Formula; Space group; Functional; Result
Np2O2BrCl; P4mm; r2SCAN+U; "EFG Vzz (O) -0.54 ×10²¹ V/m²; oxygen electric field gradient (EFG) asymmetry parameter 0.26; O quadrupolar coupling magnitude 0.336 MHz; highest NQR transition frequency for O 0.099 MHz; EFG Vzz (Br) -0.91 ×10²¹ V/m²; bromine electric field gradient (EFG) asymmetry parameter 0.87"
LaFe6Sn6; P6/mmm; DFT (r2SCAN); "elastic constant C11 171 GPa; elastic constant C12 60.1 GPa; elastic constant C13 39.1 GPa; elastic constant C33 236 GPa; elastic constant C44 42.7 GPa"
tetragonal Ga₈MnZr₂; P4/mmm; DFT (r2SCAN); compression modulus 99 GPa
Zr4PtGa; P4/mcc; DFT (r2SCAN); "average Bader volume of Zr 18.9 Å3; average Bader volume of Pt 24.4 Å3; average Bader volume of Ga 22.5 Å3"
monoclinic SeBr₂Cl₃F₆; C2/m; r2SCAN+rVV10; E_f -1.01 eV/atom
FrMgFeF6; Imma; r2SCAN+U shifted to the HSE06 gap; "long-wavelength refractive index 1.52; electronic contribution to the dielectric constant 2.30; RI at 589 nm 1.53; long-wavelength refractive-index anisotropy 0.008; birefringence at a wavelength of 589 nm 0.009; Abbe's number 57"
Sr2Hf3O8; C2/m; DFT (r2SCAN); "Hf 5d orbital occupancy per atom 1.7; occupied Hf 5d band center relative to the valence band maximum -2.61 eV; O 2p orbital occupancy per atom 5.0; occupied O 2p band center relative to the valence band maximum -1.62 eV"
hexagonal PdRhTi; P6₃/mmc; DFT (r2SCAN); "Ti-3d N(EF) per eV per Ti atom 1.29; Rh-4d N(EF) per eV per Rh atom 0.46; Pd-4d N(EF) per eV per Pd atom 0.31"
hexagonal SnMgCa; P6̄2m; DFT (r2SCAN); density of states at the Fermi energy 0.005 per eV per atom
cubic Zn₄RhLa; F4̄3m; DFT (r2SCAN); E_f -0.39 eV/atom
hexagonal PdMgGd; P6̄2m; DFT (r2SCAN); net spin moment 2.54 μ_B/atom
Ta5Ga2Sb; Fmmm; DFT (r2SCAN); "Sb 5s orbital occupancy per atom 1.4; band center ε_5s − EF of occupied Sb states -11.12 eV; Sb 5p orbital occupancy per atom 3.4; band center ε_5p − EF of occupied Sb states -4.71 eV"
tetragonal ScAcSrO₄; I4mm; r2SCAN shifted to the HSE06 gap; "direct-transition absorption onset at α = 1 × 10⁴ cm⁻¹ 5.52 eV; theoretical E_onset − Eg 0.62 eV; direct-transition absorption onset at α = 10 × 10⁴ cm⁻¹ 6.17 eV; linear absorption coefficient (direct transitions, 589 nm) 0.00 per μm; maximum theoretical PV efficiency for a 0.5-micrometer-thick absorber (direct absorption only) 0.0 %"
monoclinic PuU₂Ba₃O₉; C2/m; r2SCAN+U; saturation magnetisation μ_0M_s 0.36 T
tetragonal Co₉FeNb₂; P4/mmm; DFT (r2SCAN); "real permittivity ε′ at 633 nm -0.95; imaginary part of the relative permittivity at 633 nm 43"
tetragonal VZr; P4/nmm; DFT (r2SCAN); "real permittivity ε′ at 633 nm 2.9; imaginary part of the relative permittivity at 633 nm 25"
monoclinic MoLaBa₂O₆; C2/m; r2SCAN+U; average electron effective mass 1.10 m₀
cubic Ir₇Ti₄Si₆; Im3̄m; DFT (r2SCAN); "L* 77; a* value 1; b* value 1; chroma C* 2"
hexagonal OsHfAs; P6̄2m; DFT (r2SCAN); "L* 76; a* value 0.00; b* value -2; chroma C* 2"
orthorhombic Bi₇Pd₂Ba₃; Cmmm; r2SCAN+rVV10; "Ba-5d N(EF) per eV per Ba atom 0.38; Pd-4d N(EF) per eV per Pd atom 0.37; Bi-6s N(EF) per eV per Bi atom 0.053; Bi-6p N(EF) per eV per Bi atom 0.61"
monoclinic Ag₅Pt₆; C2/m; DFT (r2SCAN); V/N 16.0 Å³/atom
orthorhombic Ga₄CuPtY₂; Amm2; DFT (r2SCAN); "Ga–Ga nearest-neighbor distance 2.53 Å; shortest Cu–Ga bond length 2.58 Å; shortest Pt–Ga bond length 2.63 Å; shortest Y–Cu bond length 2.91 Å; shortest Y–Pt bond length 2.91 Å"
K2Ag2BaCl6; C2/m; r2SCAN+rVV10 shifted to the HSE06 gap; "RI at 589 nm (6° from the c axis) 1.68; refractive index at 589 nm for light polarized along b 1.68; RI at 589 nm (almost normal to the bc plane) 1.74"
Y4Cu3Al; Pmm2; DFT (r2SCAN); "B/G 3.98; longitudinal speed of sound 4.13 km s⁻¹; sound velocity vT (shear mode) 1.79 km s⁻¹; average speed of sound 2.02 km s⁻¹; θD 213 K; lower limit of lattice thermal conductivity 0.54 W/m-K"